Task: estimate the HSEsol+SOC result for the (100) surface of HfTi2O (space group Cmmm) (film thickness 4.6 Å) (remark: doubtful: it includes the strain energy of another functional's geometry).
Answer: surface energy per unit area 2.13 J/m²